HgTiO3 (C2/m) | r2SCAN, of the electrons alone | birefringence Δn 0.466 | refractive index n 2.394
NbLiS2 (No. 160) | r2SCAN, of the electrons alone, at long wavelengths | birefringence Δn 1.262
beta-Cu2BaS2 | r2SCAN, of the electrons alone | birefringence Δn 0.113 | refractive index n 2.908
NaLu(SeO4)2 (C2/m) | HSE06, of the electrons alone, at long wavelengths | birefringence Δn 0.043 | refractive index n 1.582
KI3Cl2 (No. 63) | r2SCAN, of the electrons alone, at long wavelengths | birefringence Δn 0.725 | refractive index n 1.969
MgBF5 (No. 36) | r2SCAN, of the electrons alone, at long wavelengths | birefringence Δn 0.009 | refractive index n 1.302
HgNa2O2 (No. 139) | HSE06, of the electrons alone, at long wavelengths | birefringence Δn 0.180 | refractive index n 1.787
SmSI-type hafnium chloronitride | r2SCAN, of the electrons alone, at long wavelengths | birefringence Δn 0.335 | refractive index n 2.203
Lu2CN2Cl4 (No. 12) | r2SCAN, of the electrons alone | birefringence Δn 0.251 | refractive index n 1.691
LuSeCl (No. 59) | r2SCAN, of the electrons alone | birefringence Δn 0.467 | refractive index n 2.139
BeZnBr7Cl (No. 15) | r2SCAN, of the electrons alone, at long wavelengths | birefringence Δn 0.900 | refractive index n 2.027
BaHSI (No. 160) | r2SCAN, of the electrons alone, at long wavelengths | birefringence Δn 0.054 | refractive index n 1.814
SnBaP2Se6 (No. 4) | r2SCAN, of the electrons alone, at long wavelengths | birefringence Δn 0.066 | refractive index n 2.669
Ba3AsN (No. 194) | r2SCAN, of the electrons alone | birefringence Δn 0.122 | refractive index n 2.995
zinc(II) chloride (No. 152) | r2SCAN, of the electrons alone, at long wavelengths | birefringence Δn 0.034 | refractive index n 1.739; vs lab value: ZnCl2 (phase not stated): refractive index 1.687 (at 589 nm)
chalcopyrite InGaP2 (I-42d) | r2SCAN, of the electrons alone, at long wavelengths | birefringence Δn 0.022 | refractive index n 3.090
KNbB2O6 (No. 148) | r2SCAN, of the electrons alone, at long wavelengths | birefringence Δn 0.319 | refractive index n 1.865
ScTl2NaF6 (No. 225) | r2SCAN, of the electrons alone, at long wavelengths | birefringence Δn 0.000 | refractive index n 1.710
Ti2TmNaO6 (No. 31) | r2SCAN, of the electrons alone, at long wavelengths | birefringence Δn 0.103 | refractive index n 2.349
diboron trioxide (No. 5) | r2SCAN, of the electrons alone, at long wavelengths | birefringence Δn 0.088 | refractive index n 1.491; vs lab value: B2O3 (amorphous, glass): refractive index 1.447 (at 589 nm); B2O3 (hexagonal, P3121): size of the birefringence 0.033
Sn3SeI2Br2 (No. 164) | r2SCAN, of the electrons alone | birefringence Δn 0.726 | refractive index n 2.845
Rb3NbTe4 (Pnma) | r2SCAN, of the electrons alone, at long wavelengths | birefringence Δn 0.091 | refractive index n 2.230
Rb2TeBr4 (No. 123) | r2SCAN, of the electrons alone, at long wavelengths | birefringence Δn 0.300 | refractive index n 1.798
SrRbCl3 (No. 148) | r2SCAN, of the electrons alone | birefringence Δn 0.012 | refractive index n 1.521
RbCl3 (No. 62) | r2SCAN, of the electrons alone, at long wavelengths | birefringence Δn 0.382 | refractive index n 1.756
elpasolite cesium lithium yttrium bromide | r2SCAN, of the electrons alone, at long wavelengths | birefringence Δn 0.000 | refractive index n 1.780
Cs2K7O3I3 (P4/mmm) | r2SCAN, of the electrons alone, at long wavelengths | birefringence Δn 0.043 | refractive index n 1.747
lithium aluminum iodide (No. 7) | r2SCAN, of the electrons alone, at long wavelengths | birefringence Δn 0.021 | refractive index n 1.857
layered perovskite MgK2F4 | r2SCAN, of the electrons alone, at long wavelengths | birefringence Δn 0.002 | refractive index n 1.405; vs lab value: refractive index 1.379 (tetragonal, at 589 nm, in the basal plane)
AgLuSe2 (No. 109) | r2SCAN, of the electrons alone, at long wavelengths | birefringence Δn 0.173 | refractive index n 2.858
ZnPb2O2I2 (No. 12) | r2SCAN, of the electrons alone, at long wavelengths | birefringence Δn 0.287 | refractive index n 2.484
La5As2O10N3 (No. 12) | r2SCAN, of the electrons alone, at long wavelengths | birefringence Δn 0.092 | refractive index n 2.023